Ti3Mn3Sn2 (space group P-6m2) by PBE → E_f -0.08 eV atom⁻¹
Ga5C3N (space group P63mc) by PET-OMat-S (machine-learned potential) → E_f 0.32 eV atom⁻¹
trigonal CdY2Se4 (space group P3m1, #156), P3m1 order with 25% unlike pairs by PBEsol → E_f -1.13 eV atom⁻¹
orthorhombic ZrPb2GeO6 (space group Amm2, #38) by r2SCAN → volume 13.8 Å³ per atom
YGa3Al4N8 (space group Cm) by MACE-MPA-0 (machine-learned potential) → Voigt–Reuss–Hill shear modulus 75.03 GPa, aggregate Young's modulus Y (VRH) 195.1 GPa, Voigt-Reuss-Hill Poisson ratio ν_VRH 0.300, longitudinal sound velocity vl (polycrystalline) 7.625 km/s, transverse elastic wave velocity in the polycrystal 4.077 km/s, Debye temperature from elastic constants 593.6 K
Sr3ReH7 (space group P63/mmc), -3% uniaxial strain along [0001] by MACE-MPA-0 (machine-learned potential) → strain energy per atom 3.426 meV atom⁻¹, longitudinal stress in uniaxial tension (+) or compression (−) -2.399 GPa
SiC (space group P63/mmc) by MACE-MPA-0 (machine-learned potential) → energy difference ΔE with respect to the Imm2 phase 251.0 meV atom⁻¹
monoclinic ordered Mg0.125Zn0.875S (space group Pm, #6) by PBEsol → E_f -0.88 eV atom⁻¹
trigonal ordered AlSe0.75S0.25 (space group P3m1, #156), +1.6% biaxial strain in the (0001) plane by PET-MAD-S 1.6+D3(BJ) (machine-learned potential) → volume 24.6 Å³ per atom
Mn2PAsS6, ultrathin sheet by LDA → calculated energy band gap 0.19 eV
monoclinic Ni3Pt (space group C2/m, #12), no spin by RPBE (remark: doubtful) → electronic density of states near the Fermi level (within about 0.4 eV) 2.064 states/eV per atom
cubic SbTe (space group Fm-3m, #225), started as rocksalt by LDA → bulk modulus B 59 GPa